## C15H14N4O (space group P21, no. 4)
r2SCAN+rVV10 results
electron effective mass along [010]: 3.0 m0
electron effective mass along an axis tilted 13 degrees from [101]: 6.3 m0
electron effective mass along an axis tilted 15 degrees from [10−1]: 33 m0

## La2YCuTe5 (space group Cmc21, no. 36)
r2SCAN+rVV10 results
a-axis electron effective mass: 0.33 m0
effective mass of electrons along the crystallographic c axis: 0.53 m0
electron effective mass along [010]: 0.72 m0

## FeV2S4 (space group P1, no. 1)
r2SCAN results
m_e* at 23° from b: 1.7 m0
electron effective mass along an axis tilted 11 degrees from [1−11]: 5.0 m0
m_e* at 21° from the (100) plane normal: 11 m0

## ScGaO3 (space group P63cm, no. 185)
r2SCAN results
in-plane (ab) electron effective mass: 0.43 m0
effective mass of electrons along the crystallographic c axis: 0.51 m0